Calculated properties

Calculations on a surface Pt atom (bonded to 9 Pt, and to B of the adsorbate; 0.1 Å above the adsorbate-free surface's top heavy atom; one of 2 alike) beside the adsorbed product of the step BCl3 → BCl2* + Cl* on clean Pt(111) (adsorption density 0.94 nm⁻²) with PBEsol ΔSCF on r²SCAN+rVV10 geometries (remark: its lab check passed, but had no case like this; the program warned about the relaxation's electronic state; the product may have lower forms) yield a Pt 4f7/2 core-level binding energy relative to EF (calibrated against one experimental peak) of 71.18 eV and a platinum 4f7/2 core-electron binding energy shift (ΔCEBE) from the same level in the substrate of 0.12 eV. Calculations on the complex formed by a vacancy on the carbon sublattice and a scandium-on-silicon substitution in 4H-SiC (4H polytype, charge -2, spin 1/2, on the hexagonal site of C and the quasi-cubic site of Si, about Cs symmetry, nucleus: Si with 4 C at 1.88 to 1.89 Å, 5.15 Å from the atom with the most spin, mean of 2 alike) with DFT-HSE06 yield a local spin population from Voronoi analysis of 0.021 electrons, a s-orbital spin population in the atom's PAW sphere of 0.004 electrons, a Np↑ − Np↓ in the atom's PAW sphere of 0.009 electrons and a d contribution to the site's PAW-sphere spin magnetisation of 0.003 electrons. Calculations on a chromium-on-zirconium substitution in monoclinic ZrO2 (P21/c) (charge 0, spin 1, about C1 symmetry, nucleus: Zr with 7 O at 2.04 to 2.28 Å, 3.1 Å from the atom with the most spin) with DD-PBE0 on HSE06 geometries yield a local spin population from Voronoi analysis of 0.005 electrons. With RPBE//r²SCAN+rVV10, we obtain for the reaction Sc* + 3 F* + 2 NH3(g) → Sc vacancy + ScF(NH2)2(g) + 2 HF(g) at a top Sc atom (originally bonded to 5 F) on ScF3(100) at its fivefold site (1.62 nm² cell) (remark: r2SCAN+rVV10 missed its lab check on which materials etch; includes a rearrangement of the surface; the vacancy's form may be peculiar to r2SCAN+rVV10) a ΔE_overall per atom removed of 7.27 eV. Calculations on the reaction O-BCl2* + H2O → O-BCl(OH)* + HCl (co-reactant's ligand exchange; following O-H* + BCl3 → O-BCl2* + HCl; the grafted B is bonded to two O of the surface) on hydroxylated monoclinic HfO2(-111) surface bearing 2.3 terminal OH and 2.3 bridging OH per nm² (slab area 1.31 nm² per cell) with HSE06-D3(BJ)//r²SCAN+rVV10 (remark: not checked against measurements; the reference surface relaxed to a lower form) yield an energy of adsorption of the unreacted species (exothermic taken as negative) of -1.21 eV and a reaction energy at the best site found, after byproduct desorption and relative to the separated reactants of -0.18 eV. Calculations on the complex formed by oxygen in an interstitial position and a substitutional arsenic atom in Ge (at the measured lattice, charge +1, C1 symmetry, local vibrational mode: the 2nd highest of 2) with RPBE yield a harmonic wavenumber for a supercell of 64 lattice sites with single-k-point sampling of 428 1/cm. With r²SCAN+rVV10, we obtain for the reaction O-TaCl4* + AlHMe2 → O-TaHCl3* + AlMe2Cl (ligand swap with a co-reactant; following O-H* + TaCl5 → O-TaCl4* + HCl; the grafted Ta is bonded to one O and one OH of the surface) on α-cristobalite SiO2(101) with 4.9 single silanols per nm² (1.63 nm² cell) (remark: that state lies past the path's highest saddle) a zero-point vibrational contribution to ΔE_ads in the pre-reaction state of 0.10 eV. With PBEsol on rescaled r²SCAN geometries (VASP), we obtain for Sc on Al's site at the intrinsic stacking fault on (111) in AlN (F-43m) (charge 0) (remark: not checked against measurements) a segregation energy at the site closest to the fault plane (negative = bound) of -0.050 eV and a minimum segregation energy among sites near the fault, negative if attractive of -0.083 eV. Calculations on the reaction SiH3N(CH3)2* → N(CH3)2* + SiH3* on Si-terminated C54-TiSi2(111) precovered with 13.2 F per nm² (1.36 nm² cell) with harmonic transition-state theory on rev-vdW-DF2 (remark: this method missed its lab check on clean surfaces' barriers; the layer has a lower arrangement that the search missed; the barrier may be too high, as the path starts above the reactants' lowest state; the surface itself rearranges; counts from the reactant's rearranged layer; the top may be too high, as its layer is in a higher form than the reactant's; the search may have missed a lower arrangement of the layer; may include a further rebuilding of the surface; the layer is metastable; any barrier to entering the layer is left out; may be too fast, as any rise to the separated fragments isn't counted) yield a base-10 logarithm of the reaction probability per incident gas molecule at 300 °C, if not blocked by the layer of -7.8. Calculations on an O atom (neighbours In at 2.13 Å (which has 6 O), In at 2.17 Å (5 O), In at 2.19 Å (5 O), In at 2.27 Å (6 O); 3.29 Å from the defect) at an O vacancy with one H 3.2 Å away (charge 0; as H on metal; the missing O was bonded to 4 In; the metals nearest to the vacant site are In at 1.9 Å, In at 2.0 Å, In at 2.4 Å, In at 3.8 Å and In at 3.8 Å) in amorphous In-Ga oxide (In:Ga = 3:1) with DFT-r2SCAN (remark: a learned potential made the glass; it may ionize in a larger cell; this form is never the stable one in HSE06) yield a s-orbital spin population in the atom's PAW sphere of 0.005 electrons and a np↑ − np↓ within the atomic PAW sphere of 0.034 electrons. Calculations on the gas-phase dissociative ionization e⁻ + SiMe3(CH2tBu) → SiMe3⁺ + CH2tBu + 2 e⁻ with CCSD(T)//ωB97X-D3(BJ) (remark: not checked against measurements) yield a thermochemical threshold at 0 K of 10.05 eV. Calculations on an O atom (bonded to 3 Ga and 1 Zn; 3.75 Å from the defect) at an O vacancy (charge 0; the missing O was bonded to 3 Ga; nearest metals Ga at 1.5 Å, Ga at 1.5 Å, Ga at 2.4 Å, Ga at 2.9 Å and Ga at 3.3 Å) in amorphous Ga-Zn oxide (Ga:Zn = 5:1) with DFT-r2SCAN (remark: such values missed their lab check; a learned potential made the glass) yield a ¹⁷O quadrupolar coupling constant C_Q of 2.97 MHz and a quadrupolar asymmetry parameter ηQ of 0.27. With B3LYP-D4/C-PCM, we obtain for the fifth intermediate in the aqueous cleavage of the Si-N bond of SiF3-N(SiH3)2 (a cluster model of silicon nitride) by H2O2 (keeping its O-O bond) (3 further explicit waters, etchant at 1 mol/L, associative path; at this point: adduct) a d(Si–N) for the bond to the leaving group of 1.968 Å. Calculations on the second transition state in the aqueous cleavage of the Si-Si bond of SiH(SiH3)2-SiH3 (a cluster model of silicon) by OH⁻ (2 further explicit waters, etchant at 1 mol/L, associative path; at this point: Si-Si breaks) with ωB97M-V/SMD//B3LYP-D4 yield a Si-Si Wiberg bond order (bond to the leaving group) of 0.47, an IAO partial charge of the central Si of 0.57 e and an IAO atomic charge on the departing Si atom of -0.05 e. With rev-vdW-DF2, we obtain for SiH4 adsorbed on Si-terminated NbSi2(10-12) precovered with 3.9 N(CH3)2 per nm² (1.53 nm² cell) (remark: the layer rearranges into a higher form than its reference, and a lower one may exist; it may split as it lands) a shortest Si-Nb distance (adsorbate Si, surface Nb) of 2.63 Å, a d_min(Si_ads-Si_surf) of 2.72 Å, a shortest H-Nb distance (adsorbate H, surface Nb) of 1.86 Å and a maximum Si–H bond distance in the adsorbate of 1.83 Å. Calculations on Pca2₁ HfO2 with 6.25% Er on cation sites, compensated by vacancies on 1.56% of O sites ((001) epitaxial film, biaxial strain of -2%, alloy modelled by one Hf30Er2O63 SQS, spatially uniform switching by oxygen transit through the metal planes, via Pbcm) with r²SCAN+rVV10 (remark: 4f levels left out) yield a V/N_cation at the transition state of 32.34 Å3 and a theoretical VBM–CBM gap (at the transition state) of 3.45 eV. With PBE0-D3(BJ)/SMD//B3LYP-D4 with no outer waters, we obtain for the reaction of [Hf(OH)4(H2O)2] with C7H5NO4 in water to give [Hf(C7H3NO4)(OH)2(H2O)2] and 2 H2O (ligand, in any protonation state: dipicolinate) (remark: not checked against measurements, and ωB97M-V/SMD's mean absolute error on binding constants is 9.3 log units) a log_10 K (25 °C) of 18.8. Calculations on the exchange reaction MoOF4(g) + BCl3(g) → MoOClF3(g) + BCl2F(g) with transition-state theory with Eckart tunneling on CCSD(T)//ωB97X-D3(BJ) (remark: not checked against measurements; its basis overbinds saddles with such heavy atoms, so the barrier is probably too low) yield a log10(k∞/cm³ molecule⁻¹ s⁻¹) at 100 °C of -15.7, a log10(k∞/cm³ molecule⁻¹ s⁻¹) at 200 °C of -15.5, a log10(k∞/cm³ molecule⁻¹ s⁻¹) at 300 °C of -15.3 and a log10(k∞/cm³ molecule⁻¹ s⁻¹) at 400 °C of -15.2. Calculations on SiH3N(CH3)2 adsorbed on Si-terminated CoSi2(111) precovered with 5.4 Co per nm² (cell cross-section 1.12 nm^2) with RPBE//rev-vdW-DF2 (remark: the same calculation in rev-vdW-DF2 missed its lab check on clean surfaces; an adsorbed state may be short-lived; it may split as it lands; it binds differently on the clean surface) yield a coverage-induced change in adsorption energy from the clean surface (positive if weaker) of -1.76 eV. With LAK on r²SCAN geometries, we obtain for anatase TiO2 (I41/amd) with F on 1.56% of the O sites (9.1×10²⁰ cm⁻³) (periodic array of neutral dopants, at the undoped r2SCAN lattice, no spin-orbit coupling) (remark: not checked against measurements) a Fermi level relative to the conduction band minimum in the rigid-band model of the undoped host with the same number of electrons of 0.308 eV and a g(EF) of the undoped host in the rigid-band model at equal electron concentration of 5.4e+21 per eV per cm³. Calculations on S-doped InN (P63mc, 6.25% of N sites substituted, 2.0×10²¹ cm⁻³) (periodic charge-neutral doping, pristine r2SCAN lattice constants, SOC not included) with DFT-r2SCAN (remark: not checked against measurements) yield a theoretical undoped host band gap of 0.069 eV. With DD-PBE0 on HSE06 geometries, we obtain for a rhodium-on-tin substitution in cassiterite (SnO2) (charge +1, spin 1, about D2h symmetry, nucleus: O with 1 Rh at 1.96 Å and 2 Sn at 2.10 to 2.13 Å, 1.96 Å from the atom with the most spin, mean of 4 alike) an isotropic part of the ¹⁷O hyperfine tensor of -6.11 MHz, a ¹⁷O anisotropic HFCC A_aniso (A∥ = A_iso + 2A_aniso) of -11.3 MHz and a local spin population from Voronoi analysis of 0.122 electrons. With DFT-PBEsol, we obtain for the band of the torsion of OH bonded to Ga (mixed with the skeletal bend at Si bonded to four O; Ga-O stretch of O bonded to Ga and Si; 2 modes per cell) at the reacting site after the step O-H* + Si(OEt)4 → O-Si(OEt)3* + EtOH on amorphous InGaZnO4 surface with 6.9 OH groups per nm² (supercell cross-section 1.2 nm²) (remark: not checked against measurements; one small patch, and a learned potential made the glass; the product may have lower forms; rough, from few k-points) a total in-plane IR intensity per cell (both components added) of 99 km/mol. With DFT-HSE06, we obtain for titanium in an interstitial position in bixbyite La2O3 (remark: a lower state may be missing; this method missed its lab check on levels) an emission FWHM at 300 K for hole capture in charge state +3 of 0.74 eV. Calculations on a C atom (in C5H7O; bonded to 3 H and C; one of 2 alike) of reacted acetylacetone (enol) (split into C5H7O (on Si) and OH (on Si)) on pristine p(2×2)-reconstructed Si(100) with buckled dimers (adsorption density 0.85 nm⁻²) with r²SCAN ΔSCF on r²SCAN+rVV10 geometries (remark: not checked against measurements; other products may be lower; less sure, as electrons probably drifted into a level that the hole pulls down) yield a core-level C 1s binding-energy shift relative to C bonded to 3 H and C in gaseous Hacac, a mean over 2 such atoms of -0.88 eV and a final-state (screening) part of the C 1s shift (relative to C bonded to 3 H and C in gaseous Hacac, a mean over 2 such atoms) of -2.07 eV. Calculations on polar orthorhombic (Pca21) ZrO2 with Ti on 12.5% of the cation sites ((001) film at -2% biaxial strain, one quasi-random Zr28Ti4O64 cell, uniform polarization reversal with oxygen crossing the cation planes, through Pbcm) with HSE06 on r²SCAN+rVV10 geometries (remark: not checked against measurements) yield an energy barrier for polarization reversal of 109.4 meV per formula unit. Calculations on an O vacancy with added 2 F near the interface of monoclinic HfO2(001) on amorphous SiO2 (0.7 Å into the monoclinic HfO2 from interface 1) with HISS (remark: one site in one model; a metastable level in HSE06; includes a wider rearrangement of the stack; involves a charge at which the stack's own anions bond to each other; the same calculation in HSE06 missed its lab check) yield a height of the +2/+1 charge-state transition level above the valence band maximum of monoclinic HfO2 of 1.64 eV. Calculations on an I atom (bonded to Si, and to Si of the surface) of intact adsorbed SiI4 on bare Pnma-NiSi(010) (shortest cell edge along b) (adsorption density 0.89 nm⁻²) with PBEsol ΔSCF on r²SCAN+rVV10 geometries (remark: its lab check passed, but had no case like this; the thin slab distorts; the surface is metastable, as it has a lower form; partly dissociated, with a bond stretched by over 18%; at best metastable, as a reacted form is lower) yield an I 3d5/2 core-level binding energy relative to EF (calibrated against one experimental peak) of 619.84 eV. With DFT-r2SCAN, we obtain for Cl on O's site in amorphous In-Ga-Zn oxide (In:Ga:Zn = 3:1:1) (mean over sites) (remark: a learned potential made the glass; not checked against measurements; some of the neutral vacancies are shallow in r2SCAN, and may ionise in a larger cell) a Fermi level, counted upwards from the conduction band minimum, at which the ion takes two electrons and parts into a neutral O vacancy and a distant ion (charge +1) of 0.96 eV. With r²SCAN+rVV10, we obtain for a ferroelectric Pca2_1 ZrO2(001) film sandwiched between W(110) electrodes under short-circuit conditions (8 cation planes thick, bcc W strained to fit the film, abrupt single-domain model, polarization counted from cubic fluorite, with 1/2 O added for each outermost cation at its top interface, polarized toward the top interface) (remark: the same calculation in HSE06 missed its lab check) an n-type SBH (polarization away from the interface) of 1.53 eV, a φBn at the interface where P points from the film into the electrode of 1.26 eV, a Φp (P pointing away from the interface) of 2.89 eV and an EF − EV at the interface that the polarisation points towards of 3.17 eV. With PBEsol + Kubo-Greenwood, we obtain for random substitution of molybdenum by rhenium in cubic Mo (Im-3m) (c = 6.0/100 per lattice site, no phonons, direction-averaged) (remark: spin-orbit coupling, which is left out, would probably raise it) a ρ0 of 1.2 uOhm cm and a specific residual resistivity of the defects ρ0/c of 0.20 μΩ cm per % of sites. With ωB97X-D3(BJ), we obtain for the gas-phase protolysis MoH2Cp2 + CH3CH(CH3)OH → MoH(CH3CH(CH3)O)Cp2 + H2 a ΔS_rxn at 298 K and 1 bar of -63.1 J/(mol K) and a zero-point energy correction to the reaction enthalpy of -18.6 kJ/mol.